Simulation summary

Q: What does r2SCAN meta-GGA give for LaNiCd (P-62m)?
A: The theoretical density is 7.787 g/cc, the mean nearest-neighbour distance is 2.864 Å, the a-axis length is 7.549 Å, the unit-cell parameter c is 4.019 Å and the Cd-site bond length averaged over the 12 nearest neighbours is 3.137 Å.

Task: estimate the r2SCAN meta-GGA result for NbCa3N3 (#63) (remark: without LO-TO splitting).
Answer: highest phonon wavenumber at q = 0 (without LO–TO splitting) 775 cm⁻¹

Task: estimate the MEAM (force field) result for Ni7Fe2Mn5 (#123) (+1.2% biaxial strain in the (001) plane).
Answer: strain energy per atom 0.935 meV/atom and mean in-plane stress σ∥ (positive = tensile) 1.121 GPa

Task: estimate the TM result for VMn2S4 (#12).
Answer: computed bandgap 0.0 eV

Task: estimate the r2SCAN meta-GGA result for RuMoV6 (#123).
Answer: a-axis length 4.234 Å, unit-cell parameter c 6.022 Å, theoretical density 7.732 g/cc and mean nearest-neighbour distance 2.593 Å

Q: What does SG4 give for Sc4Pt3Zn (P4/mmm) (+1.6% biaxial strain in the (001) plane, other dimensions held)?
A: The near-Fermi-level density of states (DOS, window half-width ≈ 0.2 eV) is 0.558 states/eV per atom and the mean in-plane stress σ∥ (positive = tensile) is 4.294 GPa.

Task: estimate the GGA-PBEsol result for Nb2Co7 (C2/m) (+0.8% biaxial strain in the (100) plane).
Answer: V/N 12 Å3/atom

Q: What does PBEsol+U+SOC give for La2MnIr2 (C2/m)?
A: The total magnetic moment per atom is 0.0 Bohr magnetons per atom.

Task: estimate the HSE06 hybrid DFT result for Mn2PdCo3 (#38) (remark: doubtful: it includes the strain energy of another functional's geometry).
Answer: enthalpy of formation 0.3 eV/atom

Q: What does HISS give for AlMnNb (#194) (spins alternating (11-20) planes)?
A: The V/N is 17 Å3/atom.

Task: estimate the r2SCAN meta-GGA result for MnAu2GeSe4 (#121).
Answer: theoretical density 6.901 g/cc, mean nearest-neighbour distance 2.476 Å, a-axis length 5.821 Å, unit-cell parameter c 11.89 Å and Au-site bond length averaged over the 4 nearest neighbours 2.593 Å

Task: estimate the PBEsol+DMFT result for TiHf2O5 (#36) (at 2 GPa).
Answer: largest long-lived d-shell local moment in the paramagnetic state 1.875 μB and largest instantaneous d-shell moment m_inst 2.030 μB

Task: estimate the r2SCAN meta-GGA result for TiTa2Si2C5 (#156) (at 15 GPa).
Answer: near-Fermi-level density of states (DOS, window half-width ≈ 0.2 eV) 0.323 states/eV per atom

Task: estimate the TASK result for RaSb2O6 (#162) (remark: doubtful).
Answer: hole effective mass (harmonic mean over directions) 2.559 mₑ

Q: What does BEEF-vdW give for Ag3Mo4 (#69) (remark: doubtful: it includes the strain energy of another functional's geometry)?
A: The enthalpy of formation is 0.5 eV/atom.

Task: estimate the GGA-PBEsol result for TlCaO6I (#149).
Answer: V/N 14 Å3/atom